Calculated properties

formula; method; energy difference ΔE with respect to the starting configuration [eV]
Si: silicon with 1 N and 2 Si added, structure ad9473; r2SCAN; -0.67